Simulation summary

Compound  System  Functional  Remark  Bader effective charge of carbon in the ground state [e]  Final-state Bader charge of C, including the core-hole charge [e]  ΔN_Bader of the adsorbate (core-hole state minus ground state, overestimates charge transfer)  Difference between the highest and lowest initial-state C 1s shifts of like atoms [eV]
SiO₂ (amorphous, dried, strained and exposed Si, free OH: 1.4/nm²)  C atom (bonded to H, 2 C and Hf; one of 5 alike) of intact adsorbed HfCp(NMe2)3, surface coverage 0.69 nm⁻²  r2SCAN on r2SCAN+rVV10 geometries  one small patch, and a learned potential made the glass; the surface is metastable, as it has a lower form; partly dissociated, with a bond stretched by over 18%  -0.19  -1.27  0.13  0.10